{"compound": "O–Ge pair (neutral atoms, isolated)", "system": "lowest-energy state found, separate α and β spatial orbitals", "method": "scalar-relativistic ωB97M-V", "remark": "unlike r2SCAN's", "net number of unpaired electrons at 0.5 Å": 0.00}
{"compound": "EtSH adsorbed on fluorinated β-Ga2O3(010), with 2.9 terminal F and 8.7 bridging F per nm²", "system": "coverage 0.73 per nm², intact", "method": "r2SCAN+rVV10", "remark": "the surface is metastable, as it has a lower form; a bond of the surface opens", "net QTAIM charge of the adsorbate [e]": 0.32, "change in vacuum level on adsorption [eV]": -0.71}
{"compound": "Ir(111)-(2×2)-O (θ = 1/4, fcc sites)", "system": "C atom (in CHO; bonded to H and O, and to O of the surface) of reacted HCHO (split into CHO (on Ir and O) and H (on Ir)), adsorbate coverage of 0.98 per nm²", "method": "PBEsol ΔSCF on r2SCAN+rVV10 geometries", "remark": "other products may be lower", "C 1s XPS peak position on a Fermi-referenced binding-energy scale calibrated with one measured line [eV]": 286.88}
{"compound": "Mo_2 cluster on the clean Ti-terminated TiN(111) surface", "system": "lowest-energy structure lying parallel to the surface", "method": "PBEsol", "remark": "includes a change of the slab's own moment; the program warned about an electronic state; the slab's magnetism may be an artefact", "minimum intra-cluster Mo-Mo bond length [angstrom]": 2.13, "shortest interatomic distance to Ti in the surface [angstrom]": 2.56, "cluster net charge from Bader analysis [e]": -1.12, "total Hirshfeld spin moment of the cluster [μ_B]": 0.0, "cluster–support adhesion energy, E_adh (gas-phase cluster fixed in the adsorbed geometry as reference, positive for binding) [eV]": 7.59}
{"compound": "4H-SiC", "space_group": "P63mc", "system": "Co on Si's site, on the hexagonal site of Si, net spin 3 μB at charge 0 and 4 μB at charge -1, in a metastable form at charge 0", "method": "r2SCAN", "remark": "the spin is unsure; a lower electronic state was found; such values missed their lab check", "emission FWHM at 0 K for electron capture in charge state 0 [eV]": 0.36, "photoluminescence linewidth at 0 K for recombination of a valence-band hole with the defect in charge state -1 [eV]": 0.30}
{"compound": "clean Ru(0001)", "system": "C atom (in C9H10O3Ru; bonded to 2 H and C, and to 3 Ru of the surface) of reacted tricarbonyl(2,3-dimethylbutadiene)ruthenium (split into C8H10O2Ru (on Ru) and CO (on Ru)), adsorbate coverage of 0.99 per nm²", "method": "r2SCAN+rVV10", "remark": "other products may be lower", "minimum bond distance r_min(C–H) [angstrom]": 1.12, "maximum C–H bond length [angstrom]": 1.15, "bond length d(C-C) [angstrom]": 1.46, "shortest C–Ru bond length to the surface [angstrom]": 2.18, "largest C(adsorbate)–Ru(surface) bond distance [angstrom]": 2.41, "vertical distance above the highest heavy atom of the adsorbate-free surface [angstrom]": 1.7}
{"compound": "In-Ga-Zn oxide (amorphous, 4:1:1 metal atomic ratio)", "system": "In atom (bonded to 6 O at 2.11 to 2.34 Å), pristine structure from quench run 1", "method": "r2SCAN with semicore states", "remark": "such values missed their lab check, which had only other elements; a learned potential made the glass; the sign means little, as η is near 1", "¹¹⁵In quadrupole coupling C_Q (eQV_zz/h) [MHz]": 210}
{"compound": "gas-phase dissociative electron attachment e⁻ + TaMe3 → TaMe2⁻ + CH3", "method": "CCSD(T)//ωB97X-D3(BJ)", "remark": "not checked against measurements; a ground state's spin is unsure", "0 K thermochemical threshold energy [eV]": 2.47}
{"compound": "GaP", "system": "C at the P position (C_P), best-case growth conditions for incorporation, μ_C = 0 eV and μ_P = -1.05 eV with the elemental standard states as zero", "method": "r2SCAN with HSE06 band edges", "remark": "not checked against measurements", "defect formation energy at the valence band maximum (q = -1) [eV]": 2.33, "ΔHf (EF = E_VBM + Eg/2) [eV]": 1.20}
{"compound": "the gas-phase reaction V(OtBu)4 + H2O → V(OH)(OtBu)3 + tBuOH", "method": "ωB97M(2)//PBE0-D3(BJ)", "remark": "not checked against measurements; the barrier from the reactants' complex may be much higher", "Δ‡H (one step, 298 K, from separated reactants) [kJ/mol]": 40.6}
{"compound": "dangling bond on a Si atom back-bonded to three Si atoms, with H added, near the interface between HfO2 and Si(001)", "system": "0.7 Å inside the Si from interface 2, where its bottom (001) surface meets HfO2", "method": "HSE06", "remark": "one site in one model; shallow levels aren't counted; a lower structure may be missing", "stable charge state throughout the Si band gap [e]": 0.00}
{"compound": "gas-phase ion-pair formation e⁻ + PdMe2 → PdMe⁺ + CH3⁻ + e⁻", "method": "PBE0-D3(BJ)//ωB97X-D3(BJ)", "remark": "not checked against measurements", "0 K thermochemical threshold energy [eV]": 10.15}
{"compound": "P42/nmc-phase Hf0.5Zr0.5O2 whose cation sites are 6.25% Sr and whose O sites are 3.12% vacant, the vacancies compensating the dopant", "system": "in-plane lattice fixed to the polar phase's (111) plane at +2% biaxial strain, most stable orientation of this phase, one Hf15Zr15Sr2O62 special quasirandom structure", "method": "r2SCAN+rVV10", "remark": "this method missed its lab check; the tetragonal cell is distorted, and is tetragonal only on average", "tr(ε^S)/3 (static, relative)": 31.5, "zero-frequency out-of-plane permittivity, strain-clamped, with the fourfold axis roughly 55° from the film normal": 24.2, "smallest principal component of the clamped static dielectric tensor": 22.4, "middle eigenvalue of the static dielectric tensor at fixed strain": 25.9, "greatest principal value of the static relative permittivity tensor at zero strain change": 46.1}
{"compound": "gas-phase fragmentation of the loose ion–neutral complex AlCl(NH3)⁻ to Cl⁻ + Al(NH3)", "method": "ωB97M-V//ωB97X-D3(BJ)", "remark": "not checked against measurements; a structure keeps a stray imaginary mode; the ion is at best metastable; a dipole-bound anion wouldn't show in this basis", "dissociation energy (T = 0 K) [eV]": 1.46}
{"compound": "MeSH adsorbed on bare β-Mo2N(001)", "system": "coverage 0.69 per nm², reacted: split into CH3S (on Mo) and H (on Mo), 1 S-H bond opened", "method": "rev-vdW-DF2", "remark": "the same calculation in r2SCAN+rVV10 missed its lab check; the surface is metastable, as it has a lower form; other products may be lower", "E_ads for reactive adsorption from the gas phase (negative if exothermic) [eV]": -2.73}
{"compound": "O vacancy with an extra NH near the interface between amorphous InGaZnO4 and its amorphous SiO2 overlayer (structural model 2)", "system": "depth in a-InGaZnO4 = 0.5 Å, relative to interface 2", "method": "HSE06", "remark": "one site in one model; a metastable level; the glass itself may hold the carrier; the passivant doesn't stay bonded at the defect; this method missed its lab check", "trap energy ET − EV for the +1/0 transition, with respect to the a-InGaZnO4 valence band [eV]": 0.97}
{"compound": "zinc blende BAs", "system": "vacancy–H complex (Va_As–H_i), lowest-energy configuration for each charge state", "method": "DD-r2SCAN", "remark": "not checked against measurements", "relaxation volume ΔV_rel of the +1 charge state, Fermi energy at the valence band edge [Å³]": 3.3, "relaxation volume of the defect with charge +1, electron chemical potential at the CBM [Å³]": 2.2, "dΔE_f/dε for (001) in-plane biaxial strain (positive in tension), q = +1, εF = 0 at the VBM [meV/%]": -45, "strain sensitivity of the defect formation energy under [110] uniaxial tensile stress, signed minimum over orientations (q = +1, Fermi level at VBM) [meV/%]": -35, "max. dE_f/dε over orientations (uniaxial stress ∥ [110], tensile ε > 0, q = +1, EF = E_VBM) [meV/%]": -10}
{"compound": "rutile SnO2", "space_group": "P4_2/mnm, tetragonal", "system": "vacant Sn site (Va_Sn), charge -1, spin 1/2, about C1 symmetry, nucleus: Sn with 6 O at 1.92 to 2.25 Å, 3.0 Å from the atom with the most spin", "method": "DD-PBE0 on HSE06 geometries", "remark": "the state is in doubt; the isotropic part lacks core polarization", "¹¹⁹Sn isotropic hyperfine parameter [MHz]": 58.6, "axial hyperfine parameter b(¹¹⁹Sn) in A∥ = a + 2b [MHz]": 2.16}
{"compound": "an isolated pair of neutral He and Kr atoms", "system": "lowest electronic state found, relative to the separate atoms", "method": "scalar-relativistic r2SCAN", "remark": "this method missed its lab check on noble gases' repulsion below 80 eV", "E_int at R = 0.3 Å [eV]": 629.1, "E_int at R = 0.35 Å [eV]": 451.4, "E_int at R = 0.4 Å [eV]": 336.0, "E_int at R = 0.45 Å [eV]": 254.7, "E_int at R = 0.5 Å [eV]": 194.7, "E_int at R = 0.6 Å [eV]": 116.6}
{"compound": "wurtzite AlN doped with Si (18.8% of cation sites), charge-compensated by cation vacancies (6.25% of cation sites)", "system": "no applied stress, one quasirandom Al36Si9N48 supercell, single-domain homogeneous reversal by way of the h-BN-type structure", "method": "HSE06 on r2SCAN+rVV10 geometries", "calculated E_gap (at the transition state) [eV]": 4.3}
{"compound": "gas-phase reaction SiHMe(OEt)2 + HF → SiMeF(OEt)2 + H2", "method": "ωB97M-V//PBE0-D3(BJ)", "ΔH_rxn at 298 K [kJ/mol]": -153.4, "G(products) − G(reactants) at 298 K and 1 bar [kJ/mol]": -146, "G(products) − G(reactants) at 500 K and 1 bar [kJ/mol]": -141, "G(products) − G(reactants) at 700 K and 1 bar [kJ/mol]": -136}
{"compound": "F-terminated amorphous Al2O3 (7.2 F nm⁻²)", "system": "surface Al atom (bonded to 3 O and F; 1.7 Å below the adsorbate-free surface's top heavy atom) beside reacted InMe3 (split into C2H6In (on F) and CH3 (on Al)), adsorbate coverage of 0.90 per nm²", "method": "r2SCAN on r2SCAN+rVV10 geometries", "remark": "one small patch, and a learned potential made the glass; the surface is metastable, as it has a lower form; other products may be lower", "Bader charge on Al in the ground state [e]": 2.49, "q_Bader(Al) with the core hole (hole charge included) [e]": 2.98}
{"compound": "Si(CH3)3Cl/MgO(100) (clean surface)", "system": "not dissociated, surface concentration 0.71E14 cm-2", "method": "r2SCAN+rVV10", "remark": "at best metastable, as a reacted form is lower in r2SCAN+rVV10", "energy cost of deforming the surface to its adsorbed geometry [eV]": 0.03, "energy cost of distorting the adsorbate from its free geometry to its adsorbed geometry [eV]": 0.05, "E_int between the deformed adsorbate and surface [eV]": -0.58, "nonlocal dispersion contribution to the adsorption energy [eV]": -0.30}
{"compound": "isolated neutral Nb–Nb diatomic system", "system": "lowest-energy state found, separate α and β spatial orbitals", "method": "scalar-relativistic Hartree-Fock", "remark": "unlike r2SCAN's", "net number of unpaired electrons at 0.4 Å": 0.00, "net number of unpaired electrons at 0.6 Å": 2, "net number of unpaired electrons at 1.5 Å": 2, "net number of unpaired electrons at 1.6 Å": 2, "net number of unpaired electrons at 1.8 Å": 0.00}